DFT results

When a neutral tellurium antisite on the selenium site (TeSe) (site 1 of 2) in Zn4Se2STe (No. 6) (32 atoms/cell) is calculated with DFT-PBEsol, the average outward relaxation of the first-neighbor shell around the defect is 0.123 Å and the largest host-atom relaxation distance is 0.141 Å.
We ran DFT-PBEsol on a neutral tungsten antisite on the zirconium site (WZr) in Zr3W2Si3 (No. 193) (32 atoms/cell) and found that its average outward relaxation of the first-neighbor shell around the defect is -0.032 Å and its largest host-atom relaxation distance is 0.088 Å.
When the neutral aluminum vacancy (VAl) (site 4 of 5) in ordered AlP0.2As0.8 (No. 8) (30 atoms/cell) is calculated with DFT-PBE, the average outward relaxation of the first-neighbor shell around the defect is -0.171 Å and the largest host-atom relaxation distance is 0.180 Å.
We ran DFT-PBE on a neutral Ir-on-Hf antisite in HfIr3 (Pm-3m) (32-atom cell) and found that its average outward relaxation of the first-neighbor shell around the defect is -0.063 Å and its largest host-atom relaxation distance is 0.063 Å.
We ran DFT-PBEsol on the neutral silicon vacancy (VSi) in SnGeSi2O8 (No. 65) (24 atoms/cell) and found that its average outward relaxation of the first-neighbor shell around the defect is 0.157 Å and its largest host-atom relaxation distance is 0.291 Å.
We ran DFT-PBE on a neutral indium antisite on the antimony site (InSb) in ordered InAs0.5Sb0.5 (No. 156) (+1% biaxial strain in the (0001) plane, 36-atom supercell) and found that its average outward relaxation of the first-neighbor shell around the defect is 0.006 Å and its largest host-atom relaxation distance is 0.099 Å.
When a neutral Zr-on-Ti antisite in ZrTi2N3 (P-3m1) (24-atom cell) is calculated with DFT-r2SCAN, the average outward relaxation of the first-neighbor shell around the defect is 0.057 Å and the largest host-atom relaxation distance is 0.061 Å.
We ran DFT-PBE on a neutral Ti-on-Ta antisite in TaTi3Si2Ge2 (Pmmm) (32-atom cell) and found that its average outward relaxation of the first-neighbor shell around the defect is -0.009 Å and its largest host-atom relaxation distance is 0.033 Å.